DFT results

We ran PBEsol on GaKSe2 (space group C2/c) (remark: without LO-TO splitting) and found that its highest phonon wavenumber at q = 0 (without LO–TO splitting) is 280 cm^-1. We ran r2SCAN on the (100) surface of SrAg5Se4 (space group Immm) (4.2 Å film) and found that its surface energy σ is 0.34 J/m². We ran PET-OMat-S (machine-learned potential) on Co2Ag2Cu (space group C2/m) and found that its formation energy from the elements is 0.30 eV atom⁻¹. When substitutional Sc on the Al site (Sc_Al) in Al2NiO4 (space group I4_1/amd) (substitution level 1/8) is calculated with PBEsol, the a is 5.762 Å, the c-axis length is 8.119 Å, the doped-site bond distance d_avg, averaged over the 6 nearest neighbours is 2.079 Å and the ΔV/V (per-atom volumes) is 2.560 %. We ran HISS on the AlTaB (001) surface (space group Cmcm) (7.7 Å thick layer) (remark: doubtful: it includes the strain energy of another functional's geometry) and found that its surface energy σ is 2.74 J/m². When HgMgS2 (space group P1) is calculated with r2SCAN, the a is 4.114 Å, the lattice constant b is 7.047 Å and the c-axis length is 7.103 Å. When substitutional Cu on the Ni site (Cu_Ni) in Ni2MgP2 (space group I4/mmm) (substitution level 1/10) is calculated with HSE06, the N(E) within ~0.4 eV of E_F is 0.277 states/eV per atom. When the Al5Cu3Co (100) surface (space group I-4m2) (8.0 Å thick layer) is calculated with PBEsol, the N(E) within ~0.2 eV of E_F is 0.400 states/eV per atom and the maximum atom-resolved spin moment is 0.000 μB. We ran optB88-vdW on Mo3ZrS7Cl (space group P1) (near configuration) (remark: doubtful: it includes the strain energy of another functional's geometry) and found that its pair binding energy (negative = bound) is 0.389 eV. We ran PBEsol on InNi5 (space group Cmmm) and found that its calculated band gap E_g is 0.00 eV. We ran PBEsol on the Al4Cr2Zr (101) surface (space group I4/mmm) (11.8 Å thick layer) and found that its workfunction is 4.55 eV. We ran r2SCAN on Ti substituting for Hf in AlB2-type HfB2 (space group P6/mmm) (1 in 8) and found that its a is 3.123 Å, its c-axis length is 3.455 Å, its doped-site bond distance d_avg, averaged over the 12 nearest neighbours is 2.474 Å and its ΔV/V (per-atom volumes) is -1.532 %. We ran PBEsol on Ag5Pd7 (space group Pmm2) and found that its N(E) within ~0.4 eV of E_F is 0.836 states/eV per atom. When the (001) surface of SrPt4Ga2 (space group P42/mnm) (10.0 Å film) is calculated with r2SCAN (remark: doubtful), the N(E) within ~0.2 eV of E_F is 0.344 states/eV per atom. We ran HISS on a (010)-oriented film of ZnBeTe2 (~8 Å thick ({11-20} of the parent hexagonal lattice), outermost Te replaced by S) and found that its CBM depth below vacuum is 2.84 eV. When Ga4Rh4ZrHf3Mg4 (space group P-43m) is calculated with r2SCAN, the formation energy from the elements is -0.58 eV atom⁻¹.